DFT results

Calculations on PtAs₂ [Pa-3] with LDA yield a rigidity modulus μ of the isotropic aggregate of 96.5 GPa, an isotropic Young's modulus of 242 GPa, an isotropic Poisson's ratio of 0.254, a c11 of 342 GPa, a c12 of 75.5 GPa and a c13 of 75.5 GPa.